We ran r2SCAN+rVV10 on single Ru atom on suspended pristine single-layer 1H-MoS2, 4% biaxial tension applied (where it lands) (remark: this method missed its lab check) and found that its distance from the sheet's mid-plane is 2.63 Å.
When single Zn atom on freestanding pristine monolayer 1T-PtSe2 (at the transition state for passing through) is calculated with r2SCAN+rVV10, the distance from the sheet's mid-plane is 0.42 Å, the Bader charge of Zn is 0.77 e, the Hirshfeld moment of Zn is 0.01 μB, the net spin moment is 0 μB, the shortest Zn-Se distance is 2.34 Å and the shortest Zn-Pt distance is 2.35 Å.
We ran r2SCAN+rVV10 on a single Ga adatom on freestanding graphene with a trivacancy (V3) (where it lands) (remark: this method missed its lab check) and found that its distance from the sheet's mid-plane is 1.65 Å.
When a single Li adatom on suspended graphene with one C vacancy, biaxially stretched by 2% (at the transition state for passing through) is calculated with r2SCAN+rVV10, the distance from the sheet's mid-plane is 0.07 Å, the Bader charge of Li is 0.83 e, the Hirshfeld moment of Li is 0.16 μB, the net spin moment is 3 μB, the shortest Li-C distance is 1.69 Å and the deformation energy of the sheet is 0.98 eV.
When single-atom Nb on a free-standing graphene monolayer with a C divacancy (where it lands) is calculated with r2SCAN+rVV10 (remark: this method missed its lab check), the distance from the sheet's mid-plane is 0.93 Å.
When single Ag atom on freestanding pristine monolayer TaS2 in the 1H phase (where it lands) is calculated with rev-vdW-DF2 (remark: the same calculation in r2SCAN+rVV10 missed its lab check), the distance from the sheet's mid-plane is 3.14 Å.
We ran r2SCAN+rVV10 on one Ar atom on free-standing monolayer h-BN with a divacancy (at the transition state for passing through) (remark: bonds of the sheet break open) and found that its distance from the sheet's mid-plane is 0.44 Å, its lateral distance from the defect's centre is 0.34 Å, its Bader charge of Ar is -0.04 e, its shortest distance from the guest Ar to the sheet's B is 2.00 Å, its widening of the opening (mean in-plane move of the nearest atoms away from the guest) is 0.40 Å and its largest displacement of an atom of the sheet is 0.96 Å.
When single Ta atom on freestanding pristine monolayer NbS2 in the 1H phase (at the transition state for passing through) is calculated with rev-vdW-DF2, the distance from the sheet's mid-plane is 1.03 Å, the Bader charge of Ta is 1.63 e, the Hirshfeld moment of Ta is 0.00 μB, the net spin moment is 0 μB, the shortest Ta-S distance is 2.25 Å and the shortest Ta-Nb distance is 2.84 Å.
We ran rev-vdW-DF2 on one tin atom on free-standing monolayer 1H-TaS2 with one tantalum vacancy (at the transition state for passing through) and found that its distance from the sheet's mid-plane is 1.87 Å, its Bader charge of Sn is 1.15 e, its Hirshfeld moment of Sn is 0.00 μB, its net spin moment is 0 μB, its shortest Sn-S distance is 2.42 Å and its deformation energy of the sheet is 1.28 eV.
When single-atom Sn on a free-standing graphene monolayer with a C divacancy (where it lands) is calculated with r2SCAN+rVV10 (remark: this method missed its lab check), the distance from the sheet's mid-plane is 1.99 Å.
We ran r2SCAN+rVV10 on one Ni atom on free-standing graphene with a divacancy whose 4 rim atoms are replaced by O (where it lands) (remark: this method missed its lab check) and found that its distance from the sheet's mid-plane is 0.02 Å.
When single gallium adatom on suspended monolayer GaS without defects (at the transition state for passing through) is calculated with r2SCAN+rVV10, the distance from the sheet's mid-plane is 0.63 Å, the Bader charge of Ga is 0.33 e, the Hirshfeld moment of Ga is 0.14 μB, the net spin moment is 1 μB, the shortest Ga-S distance is 2.29 Å and the shortest Ga-Ga distance is 2.39 Å.
We ran r2SCAN+rVV10 on one In adatom on free-standing monolayer 1H-MoS2 with a pore made by emptying the three S columns around one ring (at its deepest site) and found that its distance from the sheet's mid-plane is 2.41 Å, its Bader charge of In is 0.34 e, its Hirshfeld moment of In is 0.52 μB, its net spin moment is 1 μB and its shortest In-Mo distance is 2.85 Å.
We ran r2SCAN+rVV10 on single tungsten adatom on a suspended hexagonal SiO2 bilayer without defects (where it lands) (remark: this method missed its lab check) and found that its distance from the sheet's mid-plane is 4.52 Å.
We ran r2SCAN+rVV10 on one S atom on pristine 2D SiO2 (freestanding hexagonal bilayer) (where it lands) and found that its distance from the sheet's mid-plane is 4.40 Å, its Bader charge of S is 0.01 e, its magnetic moment in the PAW sphere of S is 1.13 μB, its shortest distance from the guest S to the sheet's O is 3.22 Å, its shortest distance from the guest S to the sheet's Si is 3.91 Å and its largest displacement of an atom of the sheet is 0.04 Å.
We ran r2SCAN+rVV10 on one Ir atom on free-standing monolayer 1H-MoS2 with three empty S columns about one ring (at the transition state for passing through) and found that its distance from the sheet's mid-plane is 0.00 Å, its Bader charge of Ir is -0.78 e, its Hirshfeld moment of Ir is 0.03 μB, its net spin moment is 1 μB, its shortest Ir-Mo distance is 2.31 Å and its deformation energy of the sheet is 1.59 eV.
When 1T-SnS2 monolayer, free-standing, with adjacent upper-face and lower-face S vacancies at minimum separation and one Sb atom (at the transition state for passing through) is calculated with r2SCAN+rVV10, the distance from the sheet's mid-plane is 0.20 Å, the Bader charge of Sb is 0.27 e, the shortest Sb-Sn distance is 2.75 Å and the deformation energy of the sheet is 2.63 eV.
When 1T-ZrS2 monolayer, free-standing, with adjacent upper-face and lower-face S vacancies at minimum separation and one Ta atom (where it lands) is calculated with r2SCAN+rVV10 (remark: this method missed its lab check), the distance from the sheet's mid-plane is 1.97 Å.
We ran r2SCAN+rVV10 on Hf adatom on free-standing graphene with a tetravacancy (one C and its three nearest neighbours removed) (where it lands) (remark: this method missed its lab check) and found that its distance from the sheet's mid-plane is 0.23 Å.
We ran r2SCAN+rVV10 on one Ta atom on free-standing pristine monolayer GaS (where it lands) (remark: this method missed its lab check) and found that its distance from the sheet's mid-plane is 3.28 Å.
When one Sn atom on free-standing monolayer 1H-WS2 with one W vacancy (at its deepest site) is calculated with r2SCAN+rVV10, the distance from the sheet's mid-plane is 0.00 Å, the Bader charge of Sn is 1.63 e, the shortest Sn-S distance is 2.51 Å and the shortest Sn-W distance is 3.21 Å.
We ran r2SCAN+rVV10 on single Ga atom on freestanding pristine monolayer 1T-HfS2 (at the transition state for passing through) and found that its distance from the sheet's mid-plane is 0.78 Å, its Bader charge of Ga is 0.63 e, its Hirshfeld moment of Ga is 0.01 μB, its net spin moment is 1 μB, its shortest Ga-S distance is 2.18 Å and its shortest Ga-Hf distance is 2.52 Å.
When Ga single atom on suspended monolayer h-BN containing a four-atom vacancy cluster (N + 3 nearest neighbours) (where it lands) is calculated with r2SCAN+rVV10 (remark: this method missed its lab check), the distance from the sheet's mid-plane is 0.01 Å.
When one Ir atom on free-standing pristine monolayer 1H-WSe2 (at its deepest site) is calculated with r2SCAN+rVV10, the distance from the sheet's mid-plane is 1.31 Å, the Bader charge of Ir is -0.43 e, the Hirshfeld moment of Ir is 0.29 μB, the net spin moment is 1 μB, the shortest Ir-W distance is 2.25 Å and the shortest Ir-Se distance is 2.35 Å.
When Fe adatom on free-standing 1H-WS2 monolayer with a WS_6 vacancy, one W removed with all six nearest S (where it lands) is calculated with r2SCAN+rVV10 (remark: this method missed its lab check), the distance from the sheet's mid-plane is 0.00 Å.
We ran r2SCAN+rVV10 on single Na atom on freestanding pristine monolayer 1T-TiS2 (where it lands) (remark: this method missed its lab check) and found that its distance from the sheet's mid-plane is 3.30 Å.
We ran r2SCAN+rVV10 on Na adatom on freestanding O-doped divacancy graphene with 4 O atoms substituted at the vacancy edge (where it lands) (remark: this method missed its lab check) and found that its distance from the sheet's mid-plane is 1.28 Å.
We ran r2SCAN+rVV10 on one rhodium atom on free-standing monolayer 1H-MoSe2 with one molybdenum vacancy (at its deepest site) and found that its distance from the sheet's mid-plane is 0.00 Å, its Bader charge of Rh is 0.20 e, its Hirshfeld moment of Rh is 0.16 μB, its net spin moment is 1 μB, its shortest Rh-Se distance is 2.44 Å and its shortest Rh-Mo distance is 3.07 Å.
We ran r2SCAN+rVV10 on single In atom on freestanding pristine monolayer 1T-TiS2 (at the transition state for passing through) and found that its distance from the sheet's mid-plane is 0.00 Å, its Bader charge of In is 1.17 e, its Hirshfeld moment of In is 0.04 μB, its net spin moment is 3 μB, its shortest In-S distance is 2.41 Å and its shortest In-Ti distance is 2.62 Å.
When one Hf atom on free-standing monolayer 1T-PtSe2 with two Se vacancies, one in each face and as close as they can be (where it lands) is calculated with r2SCAN+rVV10 (remark: this method missed its lab check), the distance from the sheet's mid-plane is 0.64 Å.
We ran r2SCAN+rVV10 on one Rh atom on free-standing graphene with a divacancy rebuilt as three pentagons and three heptagons (at the transition state for passing through) and found that its distance from the sheet's mid-plane is 0.08 Å, its Bader charge of Rh is 0.60 e, its shortest Rh-C distance is 1.85 Å and its deformation energy of the sheet is 8.10 eV.
We ran r2SCAN+rVV10 on one Xe atom on pristine 2D SiO2 (freestanding hexagonal bilayer) (in its well within the opening) and found that its distance from the sheet's mid-plane is 0.00 Å, its Bader charge of Xe is 0.05 e, its shortest distance from the guest Xe to the sheet's O is 3.16 Å, its shortest distance from the guest Xe to the sheet's Si is 3.47 Å, its widening of the opening (mean in-plane move of the nearest atoms away from the guest) is 0.04 Å and its largest displacement of an atom of the sheet is 0.13 Å.